{"compound": "polar dissociation of an isolated TiCl₂(NH₂)₂ molecule to TiCl(NH₂)₂⁺ and Cl⁻ by electron impact", "method": "r2SCAN-D4//ωB97X-D3(BJ)", "remark": "not checked against measurements", "thermochemical threshold energy at 0 K [eV]": 7.92}
{"compound": "gas-phase reaction MnBr2 → MnBr + Br", "method": "ωB97M-V//PBE0-D3(BJ)", "bond dissociation enthalpy at 298 K [kJ/mol]": 380.5, "Gibbs energy of reaction at 298 K and 1 bar [kJ/mol]": 342, "Gibbs energy of reaction at 500 K and 1 bar [kJ/mol]": 315, "Gibbs energy of reaction at 700 K and 1 bar [kJ/mol]": 287}
{"compound": "a free-standing (011) film of 5 cation layers cut from polar orthorhombic (Pmn21) HfO2", "system": "indexed on a 3.4 × 5.1 × 3.8 Å cell, at +1.5% biaxial strain, bare", "method": "r2SCAN+rVV10", "remark": "not checked against measurements; includes the effect of the field from its faces' net charge", "excess energy per surface area (mean of both faces, relative to the equally strained crystal) [J/m²]": 1.576, "energy relative to the bulk monoclinic (P21/c) phase without strain [meV per cation]": 565.4}
{"compound": "CCHC(C)CH(C)O* → CCHC(C)CHO* + C* on Ru(10-11)", "method": "rev-vdW-DF2", "remark": "this method missed its lab check", "activation barrier from the adsorbed reactant [eV]": 0.50}
{"compound": "gaseous AlH2(OtBu)", "system": "name: (tert-butoxo)dihydridoaluminium", "method": "r2SCAN-D4//ωB97X-D3(BJ)", "remark": "not checked against measurements; the ion is at best metastable", "adiabatic electron affinity [eV]": 0.29, "anion vertical detachment energy [eV]": 1.06}
{"compound": "W(110) (clean surface)", "system": "reaction FC6H4NH2 → C6H5FN* + H* (by N-H scission), 1.13 nm² cell", "method": "rev-vdW-DF2//r2SCAN+rVV10", "remark": "not checked against measurements", "reaction energy (from the separated reactants to the adsorbed products) [eV]": -3.23}
{"compound": "bare CoSi2(111), ending in a Si-Co-Si trilayer", "system": "surface Co atom (bonded to 7 Si, and to Se of the adsorbate; 0.5 Å below the adsorbate-free surface's top heavy atom) beside reacted H2Se (split into HSe (on Co and Si) and H (on Co)), coverage 0.91 per nm²", "method": "r2SCAN on r2SCAN+rVV10 geometries", "remark": "other products may be lower", "Bader charge of Co (ground state) [e]": -0.82, "Bader charge of Co (with the core hole, counting its charge) [e]": -0.58}
{"compound": "a-SiO₂ with 4.1 surface OH sites per nm²", "system": "band of the rock of CH3 bonded to C (mixed with the rock of CH3 bonded to N; the highest in wavenumber of 3 such; 3 modes per cell) at the reacting site before the step O-H* + O-Hf(NEtMe)3* → (O)2Hf(NEtMe)2* + HNEtMe (earlier: Hf(NEtMe)4 binds at O-H and loses NEtMe as HNEtMe), 1.5 nm² cell", "method": "DFT-PBEsol", "remark": "such values missed their lab check in r2SCAN+rVV10; one small patch, and a learned potential made the glass", "harmonic wavenumber (intensity-weighted mean) [cm-1]": 1046}
{"compound": "neutral H atom interacting with a neutral Re atom in vacuum", "system": "lowest electronic state found, spin-unrestricted", "method": "scalar-relativistic r2SCAN", "net number of unpaired spins (0.7 Å apart)": 4, "net number of unpaired spins (0.8 Å apart)": 4, "net number of unpaired spins (0.9 Å apart)": 4, "net number of unpaired spins (1 Å apart)": 4, "net number of unpaired spins (1.1 Å apart)": 4, "net number of unpaired spins (1.2 Å apart)": 4}
{"compound": "the gas-phase dissociative electron attachment e⁻ + SiCl3(NCO) → SiCl2(NCO) + Cl⁻", "method": "r2SCAN-D4//ωB97X-D3(BJ)", "remark": "not checked against measurements", "thermochemical threshold energy at 0 K [eV]": 1.04}
{"compound": "wurtzite GaN", "space_group": "P63mc", "system": "Fe on Ga's site, charge -1, spin 2, about Cs symmetry, nucleus: Fe with 4 N at 2.03 to 2.06 Å, part of the defect and with the most spin", "method": "r2SCAN on HSE06 geometries", "remark": "transition-metal guests' couplings missed their lab check; the orbital term is left out, and may be large", "isotropic ⁵⁷Fe hyperfine coupling a [MHz]": -10.4, "axial ⁵⁷Fe hyperfine coupling b (A∥ = a + 2b) [MHz]": 5.28}
{"compound": "perovskite-type SrTiO₃ in which zirconium replaces 1 of the titanium atoms in 4 formula units", "system": "(001) film at +3% biaxial strain, space group P1", "method": "DFT-PBEsol", "remark": "not checked against measurements; for one orientation of the dopants", "lowest zone-center optical phonon (20-atom cell, no LO-TO splitting) [cm-1]": 42, "highest zone-center optical phonon (20-atom cell, no LO-TO splitting) [cm-1]": 804}
{"compound": "the reaction PO* → O* + P* on Al/Rh-terminated RhAl(110)", "method": "optB88-vdW//rev-vdW-DF2", "remark": "not checked against measurements", "reaction energy (each species adsorbed separately) [eV]": -0.07}
{"compound": "cyclo[CCH(O)CH₂CH₂CCHCH₂CH₂]_ad + O_ad → cyclo[CCH(O)CH₂CH₂CCHCH₂CH]_ad + OH_ad on the (111) surface of Ir", "method": "harmonic transition-state theory on optB88-vdW//rev-vdW-DF2", "remark": "the same calculation in rev-vdW-DF2 missed its lab check on barriers", "log10 of the forward rate constant in s⁻¹ (200 °C, per site at unit coverages)": 3.5, "log10 of the forward rate constant in s⁻¹ (300 °C, per site at unit coverages)": 5.2, "log10 of the forward rate constant in s⁻¹ (400 °C, per site at unit coverages)": 6.4, "log10 of the backward rate constant in s⁻¹ (300 °C, per site at unit coverages)": 2.2}
{"compound": "amorphous oxide of In and Ga in the atomic ratio 1:1", "system": "Ga atom (with a share of the trapped electrons; neighbours O at 1.86, 1.88 and 2.01 Å; nearest metal In at 2.70 Å; 1.6 Å from the defect) at an O vacancy (charge 0; the missing O was bonded to 1 In and 2 Ga; nearest metals Ga at 1.6 Å, In at 1.6 Å, Ga at 2.7 Å, Ga at 3.0 Å and In at 3.2 Å)", "method": "LAK on r2SCAN geometries", "remark": "such values missed their lab check; a learned potential made the glass", "quadrupole coupling C_Q of ⁷¹Ga [MHz]": -23.4, "field-gradient asymmetry η": 0.77}
{"compound": "O interstitial in low-density amorphous InGaZnO₄ (5.53 g/cm³)", "system": "at a site where it rests at charge 0 as a peroxide ion, with O bonded to Zn at 2.05 Å, Zn at 2.05 Å, Zn at 2.35 Å, and O bonded to Zn at 2.14 Å, In at 2.20 Å, In at 2.26 Å", "method": "HSE06 (relaxed in HSE06)", "remark": "a learned potential made the glass; not checked against measurements, and a related check on crystals missed; the RPA puts such levels lower in energy; one site in one model", "transition level below conduction band (0/-2) [eV]": 1.03}